First-principles data

DFT-PBEsol predicts that GeSi5C6 (P3m1) (-1.5% uniaxial strain along [11-20]) has a hole mass (harmonic mean over directions) of 0.585 m_e, an energy relative to the unstrained cell of 3.538 meV/atom and a uniaxial stress, positive in tension of -6.984 GPa.
r2SCAN+rVV10 gives SnSb2O6 (R3) a hole mass (harmonic mean over directions) of 2.477 m_e.
DFT-PBE gives trigonal InLiS2 (P3m1, trigonal) a hole mass (harmonic mean over directions) of 0.871 m_e, a shear modulus (Hill average) of 14.53 GPa, a Young's modulus (Hill average) of 37.94 GPa, an elastic constant C11 of 66.25 GPa and an elastic constant C12 of 31.68 GPa.
DFT-PBEsol predicts that triclinic SnCdSiGeO7 (P1, triclinic) (remark: doubtful) has a hole mass (harmonic mean over directions) of 2.222 m_e.